First-principles data

| formula | symmetry | case | measured | theory | remark | result |
|---|---|---|---|---|---|---|
| Mn3Nb6O11 | P-3m1 | gap: HSE06, wavelength: 589, thickness: 500 | - | r²SCAN+U with independent particles and HSE06's gap, at long wavelengths | - | long-wave refractive index by independent particles 2.87; long-wave birefringence by independent particles 0.106 |
| ReAlGe | P4/nmm, #129 | - | - | G0W0 from r²SCAN (with r²SCAN's spin-orbit coupling added) | - | computed least direct gap by G0W0 with spin-orbit coupling 0.80 eV; computed excess of the least direct gap over the band gap by G0W0 with spin-orbit coupling 0.37 eV |
| double perovskite Ca<sub>2</sub>AlTaO<sub>6</sub> | - | - | - | r²SCANh, of the electrons alone, at long wavelengths | - | birefringence 0.013; refractive index 1.960 |
| platinum monoboride (10-11) surface | R-3m, #166 | - | - | r²SCAN+D4 | - | work function 5.13 eV |
| Ag<sub>2</sub>S<sub>3</sub> | Fdd2, #43 | - | - | DFT-HSE06 | - | static dielectric constant 6.6 |
| HgBiAs | Cm, #8 | - | - | r²SCAN+rVV10 | - | volume 27.8 Å³/atom |
| W<sub>2</sub>OsB<sub>2</sub> (010) surface | Pnnm, #58 | - | - | DFT-r2SCAN | - | surface energy 2.84 J/m2 |
| MnFeB | C2/m | - | - | r²SCAN+DMFT at 600 K with a fixed double counting | - | daylight transmittance of a metal's 10 nm film by DMFT 21 %; paramagnet's gap in DMFT's optics 0.0 eV; weight of the conductivity under 0.5 eV by DMFT, as a share of the bands' 81 %; absorption coefficient at 5000 nm by DMFT 35.3 per μm; reflectance at 5000 nm by DMFT 87 %; solar absorptance of a flat surface by DMFT 36.5 % |
| Ti<sub>4</sub>N<sub>3</sub> | R-3m, #166 | - | - | r²SCAN+DMFT at 600 K with no U on the anions | - | weight of the conductivity under 0.5 eV by DMFT, as a share of the bands' 99 %; daylight transmittance of a metal's 10 nm film by DMFT 34 %; solar absorptance of a flat surface by DMFT 39.5 %; absorption coefficient at 5000 nm by DMFT 29.6 per μm; reflectance at 5000 nm by DMFT 87 %; paramagnet's gap in DMFT's optics 0.0 eV |
| Li<sub>6</sub>MgAl<sub>2</sub> | Pnnm, #58 | - | - | DFT-r2SCAN | - | root-mean-square Fermi velocity 6.68 10⁵ m/s; plasma frequency along a 4.60 eV; plasma frequency along b 4.16 eV; plasma frequency along c 5.79 eV |
| Zn3ScAlO6 | R3m | (11-20) surface | - | DFT-r2SCAN | - | surface energy 1.29 J/m2 |
| Y<sub>3</sub>Cu<sub>2</sub>Ga<sub>9</sub> | Immm, #71 | - | - | DFT-r2SCAN | - | computed band gap 0.00 eV |
| InAl<sub>2</sub>N<sub>3</sub> | P6<sub>3</sub>mc, #186 | - | - | the Wannier-Mott model (on r²SCAN's masses and permittivity) | by the Wannier-Mott model | computed binding energy of the exciton that the optical gap counts 0.09 eV |
| NaY<sub>2</sub>Te<sub>3</sub> | Immm, #71 | - | - | r²SCAN+rVV10 | - | shear modulus 29 GPa; Young's modulus 73 GPa |
| K4BeAs2 | R-3m | - | - | Boltzmann equation in r²SCAN | - | share of the lattice thermal conductivity that is tunnelling between modes at 300 K by the Boltzmann equation in r2SCAN 10.09 %; ratio of the best direction's lattice thermal conductivity to the worst's at 300 K by the Boltzmann equation in r2SCAN 1.21; lattice thermal conductivity in its worst direction at 300 K by the Boltzmann equation in r2SCAN 1.08 W/(m K); mean width of the phonons, as a share of their frequency, at 300 K by the Boltzmann equation in r2SCAN 3.48 %; mean lattice thermal conductivity in r2SCAN at 300 K 1.2 W/(m K) |
| hexagonal FeGe | P6/mmm | - | - | Meep, on r²SCAN | - | wire-grid extinction ratio at 248 nm 32.9 dB; wire-grid transmittance at 248 nm 47 % |
| La<sub>2</sub>FeAlO<sub>6</sub> | R-3, #148 | temperature: 300, mass of: Al, mass: 55.9 | - | Boltzmann equation in r²SCAN+U, with Al's mass set to 55.9 | without scattering by spins | mean lattice thermal conductivity at 300 K by the Boltzmann equation in r2SCAN+U, with one element's mass changed 3.48 W/(m K); lattice thermal conductivity in its best direction at 300 K by the Boltzmann equation in r2SCAN+U, with one element's mass changed 3.94 W/(m K); lattice thermal conductivity in its worst direction at 300 K by the Boltzmann equation in r2SCAN+U, with one element's mass changed 3.25 W/(m K); ratio of the best direction's lattice thermal conductivity to the worst's at 300 K by the Boltzmann equation in r2SCAN+U, with one element's mass changed 1.21; mean lattice thermal conductivity with one isotope of each element at 300 K by the Boltzmann equation in r2SCAN+U, with one element's mass changed 3.48 W/(m K); lattice thermal conductivity along a at 300 K by the Boltzmann equation in r2SCAN+U, with one element's mass changed 3.25 W/(m K) |
| Y<sub>5</sub>GaTe<sub>4</sub> | I4/m, #87 | - | - | r²SCAN+rVV10 | - | ratio of the second-greatest to the greatest of the three principal plasma energies 0.86; share of sunlight that a flat surface absorbs 61 %; transmittance of daylight through a film 10 nm thick 47 %; plasmonic quality −ε1/ε2 at 633 nm 0.00; reflectance at 633 nm 33 %; contrast of the reflectance between polarisations at 633 nm 5 points |
| Sc<sub>2</sub>ZnN | P6<sub>3</sub>/mmc, #194 | wavelength: 633, thickness: 10 | - | DFT-PBEsol | - | redness a* -5; yellowness b* 1; chroma C* 5; share of sunlight that a flat surface absorbs 45 %; transmittance of daylight through a film 10 nm thick 44 %; width of the hyperbolic range of photon energy 0.00 eV |
| rock salt indium mononitride | Fm-3m, #225 | - | InN (P63mc): cohesive energy = 3.86 eV per atom (heats of formation); InN (wurtzite, P63mc): density = 6.88 g/cm³ (300 K) | DFT-r2SCAN | - | density 8.48 g/cm³; energy above competing phases 171 meV/atom; cohesive energy 3.51 eV/atom |
| Rb2AgNbSe4 | Fddd | - | - | DFT-r2SCAN | - | formation energy -1.11 eV/atom |
| SrAl<sub>2</sub>Se<sub>4</sub> | Cccm, #66 | - | - | r²SCAN+rVV10 | - | density 4.09 g/cm³; energy above competing phases -74 meV/atom; cohesive energy 4.36 eV/atom |
| K<sub>2</sub>AsS<sub>3</sub> | C2/m, #12 | - | - | DFT-r2SCAN | - | lattice thermal conductivity in its best direction at 300 K by the Boltzmann equation in r2SCAN 1.04 W/(m K); rise in the lattice thermal conductivity in r2SCAN at 300 K with one isotope of each element 0.52 % |
| germanium(IV) selenide | P-3m1, #164 | gap: HSE06, wavelength: 365, period: 100, width: 30, height: 150 | - | an index that was given by hand | with an index that was given by hand | wire-grid extinction ratio at 365 nm 19.9 dB; wire-grid transmittance at 365 nm 70 %; film's refractive index n at 365 nm 3.04; film's extinction coefficient k at 365 nm 1.32 |
| B3 zinc monoxide | - | - | ZnO (P63mc): static permittivity = 8.75 | DFT-r2SCAN | - | static dielectric constant 9.3 |
| FeCoB3 | Cmcm | (150) surface | - | DFT-r2SCAN | - | surface energy 1.79 J/m2 |
| NiCuAl | Cmcm, #63 | - | - | DFT-r2SCAN | - | formation energy -0.41 eV/atom |
| BaAu<sub>2</sub>SiSe<sub>4</sub> | I222, #23 | - | - | HSE06 with spin-orbit coupling where it matters, at 300 K | - | density-of-states mass of the electrons in HSE06 0.28 mₑ |
| iron tetrapolyvanadate | P2<sub>1</sub>/c, #14 | - | - | r²SCAN+U | - | net magnetic moment 0.00 μB/atom |
| AgInAl<sub>4</sub>Te<sub>8</sub> | C2, #5 | - | - | DFT-r2SCAN | - | volume 32.7 Å³/atom |
| Zr<sub>4</sub>Ir<sub>2</sub>N | Fd-3m, #227 | - | - | DFT-r2SCAN | - | net magnetic moment 0.00 μB/atom |
| K6PbSe4 | P63mc | (10-10) surface | - | r²SCAN+rVV10 | - | surface energy 0.26 J/m2 |